Calculated properties

Task: estimate the HSE result for a nitrogen dangling bond with three Ga neighbours plus an added H atom, near the interface of Si₃N₄ grown on the polar faces of GaN (distance from interface 2 1.1 Å, within GaN, (000-1) N-face in contact with Si₃N₄) (remark: one site in one model; a lower structure may be missing; not checked against measurements).
Answer: binding energy (positive if bound) relative to interstitial H 4.9 Å into the GaN (Fermi level at the VBM of GaN) 1.18 eV, binding energy (positive if bound) relative to interstitial H 4.9 Å into the GaN (Fermi level at mid-gap of GaN) 2.59 eV and binding energy (positive if bound) relative to interstitial H 4.9 Å into the GaN (Fermi level at the CBM of GaN) 2.59 eV